First-principles data

| crystal | symmetry | method | result |
|---|---|---|---|
| Sr2InSn2 | P4/mnc | DFT-r2SCAN | ΔH$_f$ -0.63 eV per atom |
| Sr2IrPtN | P4/mmm | DFT-r2SCAN | abs(C$_Q$) for N 2.37 MHz; highest NQR transition frequency for N 1.77 MHz |
| santite (KB$_5$O$_6$(OH)$_4$·2H$_2$O) | - | r2SCAN+rVV10 | electron effective mass along c 0.57 m_e; m$_e$* along b 0.57 m_e; electron effective mass along the a axis 0.66 m_e |
| monoclinic Cu$_2$O$_5$Se | #15 | r2SCAN shifted to the HSE06 gap | direct absorption onset at α = 1 μm⁻¹ 3.25 eV; theoretical absorption onset energy minus bandgap 0.04 eV; direct absorption onset at α = 10 μm⁻¹ 3.53 eV; α$_{dir}$(589 nm) 0.00 per μm; limiting efficiency of a 0.5-micrometre-thick solar cell based on the direct absorption spectrum 2.5 % |
| rhombohedral CuPd$_4$Sc$_2$Sn | #166 | DFT-r2SCAN | Sc-site V$_{zz}$ 0.32 ×10²¹ V/m²; η$_Q$(Sc) 0.00; abs(C$_Q$) for Sc 1.72 MHz; highest NQR transition frequency for Sc 0.369 MHz; Cu-site V$_{zz}$ -0.66 ×10²¹ V/m²; η$_Q$(Cu) 0.00 |
| orthorhombic B$_4$PuW | #55 | DFT-r2SCAN | number of 6d electrons per plutonium atom in filled states 2.4; barycentre of the filled part of the Pu 6d band referenced to the Fermi energy -4.46 eV; number of 5f electrons per plutonium atom in filled states 5.2; barycentre of the filled part of the Pu 5f band referenced to the Fermi energy -1.22 eV; number of 5d electrons per tungsten atom in filled states 4.6; barycentre of the filled part of the W 5d band referenced to the Fermi energy -3.46 eV |
| triclinic C$_7$H$_9$Cl$_3$GaN | #2 | r2SCAN+rVV10 | energy above the convex hull 104 meV atom⁻¹; E$_{coh}$ per atom 4.51 eV per atom; ρ 1.81 g/cc |
| monoclinic CFe$_2$Si$_2$Sr$_2$ | #12 | DFT-r2SCAN | net magnetization 0.00 μ_B/atom |